Calculated properties

compound, symmetry, case, functional, remark, surface energy [J/m²]
Cd2Mg2SeS3, #160, (11-23) facet, r²SCAN, may be polar, 0.6
BiZnMgCsSe, #20, (010) facet, r²SCAN, -, 0.2
Rb2Zn5Sb4, Cmcm, (010) surface, r²SCAN, -, 0.4
ScTaB4, P6/mmm, (10-13) surface, r²SCAN, -, 3.1